{"formula": "gas-phase reaction MoOCl4 + Si(OH)(OSiH3)3 → MoO(OH)Cl3 + SiCl(OSiH3)3", "case": "second reactant: a molecular model of a lone silanol; surface modeled: silica", "xc": "ωB97X-D3(BJ)", "length of the new molybdenum–oxygen bond in the first reaction product [Å]": 1.85, "MBO of the newly formed Mo–O bond in product 1": 1.13, "q_Hirshfeld(Mo) in product 1 [e]": 0.88, "Si-Cl distance (new bond, second product) [Å]": 2.06, "Si-Cl Mayer BO (bond formed, product 2)": 1.12, "net charge on the second product's reaction-site silicon from Hirshfeld population analysis [e]": 0.57}
{"formula": "gaseous MoOCl3", "case": "name: trichlorooxomolybdenum", "xc": "ωB97X-D3(BJ)", "distance between Mo and O [Å]": 1.638, "molybdenum–chlorine distance (centre to ligand) [Å]": 2.243, "minimum Cl-Mo-Cl angle [deg]": 102, "largest Cl–Mo–Cl bond angle [deg]": 115, "θ_min(Cl–Mo–O) [deg]": 104, "maximum Cl–Mo–O valence angle [deg]": 116}
{"formula": "gaseous [MoOCl4]2", "xc": "PBE0-D3(BJ)", "distance from the central Mo to the ligand O atom [Å]": 1.632, "shortest center-to-ligand Mo-Cl distance [Å]": 2.273, "longest molybdenum-chlorine distance from centre to ligand [Å]": 3.109, "q(Mo) of the central atom, IAO [e]": 1.43, "QTAIM charge on the central Mo [e]": 2.43, "through-space distance between the two central atoms [Å]": 4.300}
{"formula": "gaseous Mo(dmae)⁻", "case": "quintet, rearranged, anion of: (2-dimethylaminoethoxo)molybdenum", "xc": "ωB97X-D3(BJ)", "remark": "a ground state's spin is unsure", "distance between Mo and O [Å]": 1.979, "distance between Mo and N [Å]": 4.617}
{"formula": "gaseous MoO2(NEtMe)⁻", "case": "singlet, anion of: (ethylmethylamido)dioxomolybdenum", "xc": "ωB97X-D3(BJ)", "molybdenum–oxygen distance (centre to ligand) [Å]": 1.721, "distance between Mo and N [Å]": 1.973, "θ_min(N–Mo–O) [deg]": 118, "maximum N–Mo–O valence angle [deg]": 122, "θ(O–Mo–O) [deg]": 120}
{"formula": "gaseous MoOS2", "case": "name: oxodisulfidomolybdenum", "xc": "ωB97X-D3(BJ)", "distance between Mo and O [Å]": 1.668, "molybdenum–sulfur distance (centre to ligand) [Å]": 2.106, "angle subtended at Mo by O and S [deg]": 110, "θ(S–Mo–S) [deg]": 110}
{"formula": "gaseous MoOCl(NH2)", "case": "name: amidochlorooxomolybdenum", "xc": "ωB97X-D3(BJ)", "remark": "a ground state's spin is unsure", "distance between Mo and O [Å]": 1.652, "distance between Mo and Cl [Å]": 2.292, "distance between Mo and N [Å]": 1.948, "angle subtended at Mo by Cl and N [deg]": 116, "angle subtended at Mo by Cl and O [deg]": 120, "angle subtended at Mo by N and O [deg]": 123}
{"formula": "gaseous Mo(O)Me⁺", "case": "triplet, cation of: methyloxomolybdenum", "xc": "ωB97X-D3(BJ)", "distance between Mo and O [Å]": 1.614, "distance between Mo and C [Å]": 2.065, "angle subtended at Mo by C and O [deg]": 111}
{"formula": "gas-phase protolysis Mo(CH2CHCH2)Cp(CO)2 + CH3OH → Mo(CH2CHCH2)(CH3O)(CO)2 + CpH", "xc": "ωB97X-D3(BJ)", "length of the new molybdenum–oxygen bond in the first reaction product [Å]": 1.88, "MBO of the newly formed Mo–O bond in product 1": 0.88, "q_Hirshfeld(Mo) in product 1 [e]": 0.54, "H-C distance (new bond, second product) [Å]": 1.11, "H-C Mayer BO (bond formed, product 2)": 0.92}
{"formula": "homogeneous gas-phase protolytic reaction between MoO2Br2 and H2O2 producing MoO2(OOH)Br and HBr", "xc": "ωB97X-D3(BJ)", "length of the new molybdenum–oxygen bond in the first reaction product [Å]": 1.92, "MBO of the newly formed Mo–O bond in product 1": 1.05, "q_Hirshfeld(Mo) in product 1 [e]": 0.89, "H-Br distance (new bond, second product) [Å]": 1.42, "H-Br Mayer BO (bond formed, product 2)": 0.99}
{"formula": "the gas-phase reaction MoOF4 + SiF(OH)(OSiH3)2 → MoO(OSiF(OSiH3)2)F3 + HF", "case": "second reactant: a molecular model of a silanol beside a fluoride; surface modeled: silica", "xc": "ωB97X-D3(BJ)", "remark": "the new group bends back onto the metal, which a surface may not allow", "length of the new molybdenum–oxygen bond in the first reaction product [Å]": 1.85, "MBO of the newly formed Mo–O bond in product 1": 0.95, "q_Hirshfeld(Mo) in product 1 [e]": 1.07}